[r²SCAN+rVV10] TbPbCsCl6 [P312, #149] (remark: 4f levels left out): distance to the convex hull = 62 meV per atom, ρ_calc = 3.59 g/cm³, ΔE_f with SOC = -2.169 eV per atom